{"compound": "germanium", "system": "S at a substitutional site paired with As at a substitutional site, at the measured lattice, charge +1, C3v symmetry, local vibrational mode: the only one, 2-fold degenerate", "method": "r2SCAN", "harmonic frequency [cm^-1]": 313, "harmonic vibrational frequency (64-site supercell, single k-point) [cm^-1]": 306, "harmonic frequency with ³⁴S substituted for the defect's ³²S [cm^-1]": 307}